Computed values

DFT-PBEsol run on Ir(111) covered by a quarter monolayer of fcc-hollow O in a (2×2) structure, band of the antisymmetric Pt-C stretch of CH bonded to two C and Pt (mixed with the skeletal bend at CH bonded to two C and Pt; one mode per cell) at the reacting site after the step Pt(MeCp)Me3 → C9H15Pt* + H* (Pt(MeCp)Me3 dissociates at a C-H bond of the ring's methyl), 1.0 nm² cell (remark: not checked against measurements; the product may have lower forms) finished: infrared intensity per cell for polarization perpendicular to the surface = 0.0 km/mol
PW6B95-D3(BJ)//ωB97X-D3(BJ) run on gas-phase ligand exchange between WO2(CH3)Cl and Al(CH3)3 to form WO2(CH3)2 and Al(CH3)2Cl (remark: not checked against measurements) finished: ΔH_rxn at 298 K = -32.7 kJ mol⁻¹
ωB97X-D3(BJ) run on the reactant complex of the gas-phase protolysis AlCl3 + CH3C(O)OH → Al(CH3C(O)O)Cl2 + HCl, singlet finished: ΔS with respect to the free reactants at 298 K and 1 bar = -160.8 J/(mol K), Hirshfeld group charge Q of the atoms originating from the first reactant = -0.27 e
r2SCAN+rVV10 run on bare monoclinic HfO2(001), surface Hf atom (bonded to 5 O, and to F of the adsorbate; 0.9 Å below the adsorbate-free surface's top heavy atom; one of 3 alike) beside reacted ClF3 (split into ClF (on O) and 2 × F (on Hf)), coverage 0.95 per nm² (remark: the surface is metastable, as it has a lower form; other products may be lower) finished: distance from Hf to its nearest bonded O neighbour = 1.98 angstrom, length of the longest hafnium–oxygen bond = 2.27 angstrom, distance from surface Hf to the bonded F atom of the adsorbate = 2.19 angstrom
G0W0@ωB97X-D3(BJ)//ωB97X-D3(BJ) run on gaseous SiH3(NSi2H6), name: trisilylamine (TSA) (remark: not checked against measurements) finished: negative of the energy of occupied level 9 relative to vacuum, counted from the highest, degenerate levels grouped = 26.2 eV
G0W0@ωB97X-D3(BJ)//ωB97X-D3(BJ) run on gaseous CF3CH2CH3, name: 1,1,1-trifluoropropane finished: negative of the energy of occupied level 7 relative to vacuum, counted from the highest, degenerate levels grouped = 15.8 eV, negative of the energy of occupied level 8 relative to vacuum, counted from the highest, degenerate levels grouped = 16.4 eV, negative of the energy of occupied level 9 relative to vacuum, counted from the highest, degenerate levels grouped = 16.8 eV, negative of the energy of occupied level 10 relative to vacuum, counted from the highest, degenerate levels grouped = 16.9 eV, negative of the energy of occupied level 11 relative to vacuum, counted from the highest, degenerate levels grouped = 18.7 eV
DFT-HSE06 run on C-type yttrium sesquioxide, N substituting for O next to a vacant O site (NO–VO), charge +2, spin 1/2, about C1 symmetry, nucleus: O with 4 Y at 2.24 to 2.34 Å, 2.89 Å from the atom with the most spin finished: smallest-magnitude principal value of the ¹⁷O hyperfine tensor = -0.85 MHz, principal component of A(¹⁷O) with the second-largest magnitude = -0.91 MHz, largest-magnitude principal value of the ¹⁷O hyperfine tensor = -17.2 MHz, core-polarization contribution to the ¹⁷O isotropic hyperfine coupling constant = 4.44 MHz
DFT-r2SCAN run on Mn-for-Sc substitution at the Σ11 (113) symmetric [1-10] tilt GB in Al3Sc (L1_2), substituting on the most open Sc site, one solute atom per 1.11 nm² (remark: not checked against measurements) finished: impurity segregation energy with respect to a substitutional lattice site in bulk Al3Sc (negative if bound) = 0.20 eV
rev-vdW-DF2 run on PF3 adsorbed on tetragonal MoSi2(110) with mixed Mo/Si termination (remark: this method missed its lab check on binding energies) finished: harmonic free energy of adsorption at 10 Pa and 200 °C = -0.49 eV, harmonic free energy of adsorption at 10 Pa and 300 °C = -0.24 eV, harmonic free energy of adsorption at 10 Pa and 400 °C = 0.01 eV
DFT-HSE06 run on hafnium zirconate (HfZrO4) [Pc], Al substituting for Zr next to Ga substituting for Hf (AlZr–GaHf), polar orthorhombic phase, Hf and Zr in alternate (001) planes, charge -1, spin 1/2, about C1 symmetry (remark: this charge is never the stable one) finished: spin population summed over all Al atoms = -0.01 electrons, spin population summed over all Ga atoms = 0.00 electrons, spin population summed over all Hf atoms = 0.00 electrons, spin population summed over all O atoms = 1.02 electrons, spin population summed over all Zr atoms = -0.01 electrons
transition-state theory on rev-vdW-DF2//r2SCAN+rVV10 run on otherwise clean GaAs(110), reaction CH3* + H* → CH4(g) (recombinative desorption) at two bonded surface atoms (Al-CH3 and As-H), 1.35 nm² cell (remark: r2SCAN+rVV10 missed its lab check on barriers; a higher saddle may lie on the way) finished: log10(k/s⁻¹) at 400 °C = 3.2, log10(k/s⁻¹) at 550 °C = 5.0, log10(k/s⁻¹) at 700 °C = 6.2
ωB97M-V with measured sublimation enthalpies run on reaction Mo(PhMe)2(g) + 3 H2(g) → Mo(s) + PhMe(g) + 7/2 C2H4(g) (remark: this method missed its lab check) finished: reaction enthalpy at 298 K = -0.69 eV
DD-PBE0 on HSE06 geometries run on zincblende gallium monoarsenide [F-43m], Ta in an interstitial position (Ta(i)), charge +1, spin 1, about C3v symmetry, nucleus: As with 4 Ga at 2.45 to 2.59 Å and 1 Ta at 2.89 Å, 2.89 Å from the atom with the most spin, mean of 3 alike finished: eQV_zz/h at the ⁷⁵As nucleus = 44.7 MHz, net spin within the atom's Voronoi cell = 0.043 electrons
r2SCAN+rVV10 run on otherwise H-covered Si(110), band of the bend of SiH bonded to Ge and two Si (2 modes per cell) at the reacting site after the step SiH3CH3(g) → SiH2CH3* + H* (at two bonded surface atoms (bare Ge and bare Ge)), 1.3 nm² cell (remark: the product may have lower forms) finished: intensity-weighted average harmonic wavenumber = 633 cm^-1, harmonic frequency ω of the deuterated analog (D for H) = 474 cm^-1
r2SCAN on r2SCAN+rVV10 geometries run on amorphous Si42C10O64 cell representing H-free SiOC with 9 at.% C, reaction Si-C + H2S → Si-SH + H-C of one molecule with one Si-C bond, at one 2.05 Å bond picked for a low transition state, with the attacked Si bonded to 2 O and 2 C, and the leaving C to 4 Si at angles of 100°, 101° and 113° to the bond (remark: the same calculation in r2SCAN+rVV10 missed its lab check on reaction energies; the glass is a bond-switching model) finished: ΔE_rxn (vs. free molecule + empty glass, negative = favourable) = 0.47 eV
DD-r2SCAN run on wurtzite ZnO [P63mc], As on Zn's site, net spin 0 μB at charge +3 and 1 μB at charge +2 (remark: one charge is never the lowest (negative U); such values missed their lab check) finished: vertical photoionization energy for electron emission from charge state +2 = 2.47 eV, vertical emission energy for recombination of a valence band hole with the defect in charge state +2 = 0.88 eV
harmonic transition-state theory on optB88-vdW//rev-vdW-DF2 run on RhCl(PF3)2* dissociation into RhCl(PF3)* and PF3* on Rh(211) (remark: the same calculation in rev-vdW-DF2 missed its lab check on barriers; a bond is so stretched that an adsorbate may be little more than its pieces; it probably has a faster way to split; no saddle, as the path falls straight to the products) finished: lg(k_fwd/s⁻¹) at 200 °C = 10.5, lg(k_fwd/s⁻¹) at 300 °C = 10.9, lg(k_fwd/s⁻¹) at 400 °C = 11.2
RPBE run on lone W adatom on the Si-alloyed Cu(111) surface, with Si in 25% of top-layer sites (remark: the same calculation in r2SCAN+rVV10 missed its lab check on metal adatoms; functionals disagree on its spin; the added element's arrangement is assumed) finished: E_ads (vs. isolated atom, negative = bound) = -3.315 eV
DFT-r2SCAN run on α-aluminum(III) oxide [R-3c], F substituting for O (FO), net spin 1 μB at charge 0 and 0 μB at charge -1 (remark: one charge is never the lowest (negative U); it has rearranged away from the named sites) finished: configuration coordinate displacement ΔQ for the 0/-1 transition = 5.65 amu^½ Å, max. atomic displacement, 0/-1 = 0.93 angstrom
DFT-r2SCAN run on C on O's site near the interface of amorphous Al2O3 on β-Ga2O3(-201), 0.8 Å into the β-Ga2O3 from interface 1 (remark: one site in one model; one charge is only metastable; includes a wider rearrangement of the stack; the same calculation in HSE06 missed its lab check) finished: (+4/+3) defect level above E_V of β-Ga2O3 = 3.07 eV
RPA on r2SCAN's orbitals run on interstitial Ag atom in a-SiC:H with 42% H, charge +1, mean over cells (remark: not checked against measurements; the glass is a bond-switching model; from 1 of 3 cells) finished: change in the 10 Å migration barrier from the lowest site, relative to r2SCAN = -0.06 eV
harmonic transition-state theory on RPBE//rev-vdW-DF2 run on the reaction Co(acac)3* → Co(CH3C(O)CHC(CH2)O)(acac)2* + H* on Si-terminated CoSi2(111) precovered with 6.1 H per nm², 1.49 nm² cell, acac: acetylacetonate (remark: may be too fast, as any rise to the separated fragments isn't counted; the reactant is unbound in this method, so this means little) finished: lg(k_fwd/s⁻¹) at 200 °C = 8.4, lg(k_fwd/s⁻¹) at 300 °C = 9.6, lg(k_fwd/s⁻¹) at 400 °C = 10.4
ωB97M-V/SMD//B3LYP-D4 run on earliest intermediate in F⁻ cleavage of Si–N in the nitride model cluster Si(NH2)3–NH2 (silicon nitride, aqueous), 2 further explicit waters, etchant at 1 mol/L, associative path; at this point: adduct finished: Si–N(leaving group) Wiberg bond index = 0.76, central Si atomic charge (IAO) = 1.74 e, net atomic charge of the leaving N from IAO population analysis = -1.05 e, WBI(Si–F, new bond) = 0.41
RPBE ΔSCF on r2SCAN+rVV10 geometries run on bare Al(111), N atom (bonded to 2 C and Si, and to Al of the surface) of intact adsorbed SiMe2(NMe2)2, coverage 0.91 per nm² (remark: not checked against measurements; the hole is probably overscreened in this small cell) finished: E_B(N 1s) + Φ(adsorbate-free surface) − E_B(N 1s, N bonded to 2 C and Si in SiMe2(NMe2)2 gas) = 0.39 eV